DFT results

formula	system	theory	remark	result
amorphous SiO2 film surface with an areal OH density of 4.1/nm²	reaction Mo(cht)(CO)3 → Mo(cht)(CO)2* + CO (Mo(cht)(CO)3 = tricarbonyl(cycloheptatriene)molybdenum) at a full inhibitor layer of (dimethylamino)trimethylsilane (bound by SiMe3(NMe2) + H* → SiC3H9* + C2H7N; 2.8 per nm²), 1.45 nm² cell, gas at 10 Pa	transition-state theory on HSE06-D3(BJ)//r²SCAN+rVV10	not checked against measurements; a spectator ligand has slipped on or left its metal; from a constrained structure, not a true saddle; one patch of a glass that a learned potential made; the slab has a lower form; with estimated vibrations	base-10 logarithm of the unimolecular rate constant from the adsorbed state in s⁻¹ at 250 °C -15.8
splitting of a free GeH2FCl molecule into neutral GeHFCl and H fragments	-	B2GP-PLYP-D3(BJ)//ωB97X-D3(BJ)	not checked against measurements	dissociation energy at 0 K 3.42 eV